With r2SCAN+rVV10, we obtain for the reaction Al(CH3)3(g) → Al(CH3)2* + CH3* (dissociative adsorption; Al(CH3)2 goes to the Sb atom and CH3 to the Al atom) at two bonded surface atoms (bare Al and bare Sb) on clean AlSb(110) surface (slab model with a 1.61 nm² lateral cell) a length of the new Al-Sb bond in the product of 2.65 Å and a length of the new C-Al bond in the product of 1.96 Å.